amorphous InGaZnO$_{4}$ with a low mass density of 5.24 g cm⁻³, O atom (bonded to 2 Ga and 1 Zn; 3.85 Å from the defect) at interstitial H (charge +1; as a hydroxyl; nearest metals Ga at 2.4 Å, Ga at 2.5 Å, Zn at 2.9 Å, Zn at 3.1 Å and Ga at 3.2 Å) by HSE06 on r²SCAN geometries (remark: such values missed their lab check; a learned potential made the glass) => quadrupole coupling C_Q of ¹⁷O 5.08 MHz
amorphous InGaO_x (In/Ga = 1/2), O atom (bonded to 2 In and 1 Ga at 1.82 to 2.11 Å), defect-free, quenched sample 1 by LAK on r²SCAN geometries (remark: such values missed their lab check; a learned potential made the glass) => quadrupole coupling C_Q of ¹⁷O 4.61 MHz
amorphous indium gallium zinc oxide with an atomic ratio of In:Ga:Zn = 5:1:6, O atom (bonded to 2 In, 1 Ga and 1 Zn; 3.99 Å from the defect) at interstitial H (charge -1; as H on metal; nearest metals In at 2.1 Å, In at 2.2 Å, In at 2.2 Å, In at 2.9 Å and Zn at 2.9 Å) by r²SCAN (remark: such values missed their lab check; a learned potential made the glass; usually not the lowest form at this charge) => quadrupole coupling C_Q of ¹⁷O -2.41 MHz, field-gradient asymmetry η 0.61
amorphous InGaO_x (In/Ga = 3/1), O atom (bonded to 2 In and 1 Ga; 3.79 Å from the defect) at interstitial H (charge +1; as a hydroxyl; nearest metals Ga at 2.4 Å, In at 2.5 Å, Ga at 2.5 Å, In at 2.5 Å and In at 2.6 Å) by r²SCAN (remark: such values missed their lab check; a learned potential made the glass; the structure isn't a minimum in HSE06) => quadrupole coupling C_Q of ¹⁷O 5.64 MHz, field-gradient asymmetry η 0.17
amorphous indium gallium zinc oxide with an atomic ratio of In:Ga:Zn = 2:2:1, O atom (bonded to 2 Ga and 1 Zn; 2.74 Å from the defect) at interstitial H (charge -1; as H on metal; nearest metals Zn at 1.6 Å, In at 1.9 Å, In at 3.0 Å, Zn at 3.3 Å and Zn at 3.3 Å) by HSE06 on r²SCAN geometries (remark: such values missed their lab check; a learned potential made the glass; usually not the lowest form at this charge; includes a lasting rearrangement of the glass) => quadrupole coupling C_Q of ¹⁷O 5.74 MHz
amorphous In-Ga-Zn oxide (In:Ga:Zn = 1:3:2), O atom (bonded to 2 Ga and 1 Zn at 1.86 to 1.93 Å), defect-free, quenched sample 5 by HSE06 on r²SCAN geometries (remark: such values missed their lab check; a learned potential made the glass) => quadrupole coupling C_Q of ¹⁷O 5.06 MHz
amorphous indium gallium zinc oxide with an atomic ratio of In:Ga:Zn = 4:2:3, O atom (bonded to 2 In, 1 Ga and 1 Zn; 2.42 Å from the defect) at an O vacancy holding two H (charge +2; as one H on metal and a hydroxyl; the missing O was bonded to 3 In and 1 Zn; nearest metals In at 2.0 Å, Zn at 2.1 Å, In at 2.3 Å, In at 2.7 Å and Ga at 3.1 Å) by LAK on r²SCAN geometries (remark: such values missed their lab check; a learned potential made the glass) => quadrupole coupling C_Q of ¹⁷O -2.45 MHz
amorphous In-Zn oxide (In:Zn = 2:1), O atom (bonded to 4 In; 3.12 Å from the defect) at an O vacancy holding two H (charge 0; as two H on metals; the missing O was bonded to 4 In; nearest metals In at 2.1 Å, In at 2.2 Å, In at 2.7 Å, In at 3.0 Å and In at 3.5 Å) by LAK on r²SCAN geometries (remark: such values missed their lab check; a learned potential made the glass; the structure isn't a minimum in HSE06) => quadrupole coupling C_Q of ¹⁷O 1.90 MHz
amorphous InZnO_x (In/Zn = 1/5), O atom (bonded to 5 Zn; 3.56 Å from the defect) at interstitial H (charge +1; as a hydroxyl; nearest metals Zn at 2.4 Å, Zn at 2.5 Å, Zn at 2.5 Å, Zn at 2.6 Å and Zn at 2.7 Å) by HSE06 on r²SCAN geometries (remark: such values missed their lab check; a learned potential made the glass; includes a lasting rearrangement of the glass) => quadrupole coupling C_Q of ¹⁷O 1.42 MHz
amorphous Ga-Zn oxide (Ga:Zn = 5:1), O atom (bonded to 3 Ga; 2.34 Å from the defect) at an O vacancy (charge +2; the missing O was bonded to 3 Ga and 1 Zn; nearest metals Ga at 2.1 Å, Ga at 2.3 Å, Ga at 2.8 Å, Zn at 2.9 Å and Ga at 3.1 Å) by r²SCAN (remark: such values missed their lab check; a learned potential made the glass; includes a lasting rearrangement of the glass) => quadrupole coupling C_Q of ¹⁷O 5.80 MHz, field-gradient asymmetry η 0.53
amorphous In-Ga-Zn oxide (In:Ga:Zn = 2:1:1), O atom (bonded to 2 In, 1 Ga and 1 Zn; 3.89 Å from the defect) at an O vacancy holding two H (charge +2; as one H on metal and a hydroxyl; the missing O was bonded to 1 In, 1 Ga and 2 Zn; nearest metals In at 1.8 Å, Zn at 2.0 Å, Zn at 2.2 Å, Ga at 2.4 Å and Zn at 3.6 Å) by r²SCAN (remark: such values missed their lab check; a learned potential made the glass) => quadrupole coupling C_Q of ¹⁷O 0.63 MHz, field-gradient asymmetry η 0.12
amorphous indium gallium zinc oxide with an atomic ratio of In:Ga:Zn = 1:1:2, O atom (bonded to 2 In, 1 Ga and 1 Zn at 1.84 to 2.22 Å), defect-free, quenched sample 1 by HSE06 on r²SCAN geometries (remark: such values missed their lab check; a learned potential made the glass) => quadrupole coupling C_Q of ¹⁷O -3.75 MHz